DFT results

MACE-MPA-0 (machine-learned potential) predicts that Li replacing Pd (Li$_{\mathrm{Pd}}$) in monoclinic Pd$_2$Cu$_3$ (#12) (1 out of 12) has a substitution energy of -0.38 eV.
HSE06 predicts that W replacing Pt (W$_{\mathrm{Pt}}$) in cubic VPt$_3$ (#221) (1 out of 24) (remark: doubtful: the cell isn't fully relaxed) has a substitution energy of 1.12 eV.
PET-OMAD-S (machine-learned potential) gives Si substituting for Ga (site 3 of 3) in Ga3Al5P4As4 (P1) (1 in 6) a substitution energy of 0.58 eV.
r2SCAN+D3(BJ)-ATM predicts that Al replacing Si (Al$_{\mathrm{Si}}$) in trigonal Ge$_5$Si (#157) (1 out of 6) (remark: doubtful) has a substitution energy of 0.12 eV.
SCAN+rVV10 predicts that Co replacing Cr (Co$_{\mathrm{Cr}}$) in L12 CrPt$_3$ (1 out of 8) (remark: doubtful: it includes the strain energy of another functional's geometry) has a substitution energy of 1.44 eV.
HSE06 gives Ga replacing Ge (Ga$_{\mathrm{Ge}}$) (8-fold site) in orthorhombic La$_2$ScRh$_4$Ge$_3$ (#21) (1 out of 9) (remark: doubtful: it includes the strain energy of another functional's geometry) a substitution energy of 0.31 eV.
PBEsol gives Fe substituting for Cu in TiCuAl4 (I4/mmm) (1 in 4) a substitution energy of 0.06 eV.
PBEsol gives Li replacing Cu (Li$_{\mathrm{Cu}}$) in trigonal Pt$_3$Cu$_2$ (#164) (1 out of 14) a substitution energy of -0.88 eV.
r2SCAN predicts that Zr substituting for Ga in Ga2Te5 (I4/m) (1 in 8) has a substitution energy of -0.11 eV.
r2SCAN+D3(BJ) predicts that Se replacing S (Se$_{\mathrm{S}}$) in monoclinic KN$_2$O$_2$SF$_5$ (#11) (1 out of 4) has a substitution energy of 0.79 eV.
PBEsol gives Ag replacing Zn (Ag$_{\mathrm{Zn}}$) in tetragonal RuCu$_3$Zn$_4$ (#123) (1 out of 16) a substitution energy of 0.61 eV.
r2SCAN+D3(BJ) gives Nb substituting for Ta in TaIr5Al4 (P4/mmm) (1 in 4) a substitution energy of 0.04 eV.
LDA predicts that Re replacing Ru (Re$_{\mathrm{Ru}}$) (next to 5 As and 1 P) in monoclinic Ru$_2$As$_3$P (#6) (1 out of 8) (remark: doubtful: it includes the strain energy of another functional's geometry) has a substitution energy of 1.38 eV.
r2SCAN+SOC gives Bi replacing Sb (Bi$_{\mathrm{Sb}}$) (5-fold site) in orthorhombic La$_2$Pd$_4$AgSb$_3$ (#21) (1 out of 9) (remark: doubtful: it includes the strain energy of another functional's geometry) a substitution energy of 0.85 eV.
LDA gives Sb replacing Sn (Sb$_{\mathrm{Sn}}$) in orthorhombic Ti$_5$Ga$_2$Sn (#69) (1 out of 4) (remark: doubtful: it includes the strain energy of another functional's geometry) a substitution energy of -0.66 eV.
SevenNet-0 (machine-learned potential) gives Sn replacing Ga (Sn$_{\mathrm{Ga}}$) in trigonal Cu$_2$GaAlO$_4$ (#164) (1 out of 4) a substitution energy of 1.83 eV.